- O vacancy in the near-interface region of a SiO2/Si3N4 heterostructure, site in the amorphous SiO2 film, 5.2 Å off interface 2, CN = 2 (Si): HSE06 hybrid DFT (remark: one site in one model; shallow levels aren't counted) preferred charge state for a Fermi level at the valence band top of amorphous Si3N4 2 e, q(EF = E_CBM), a-Si3N4 0.00 e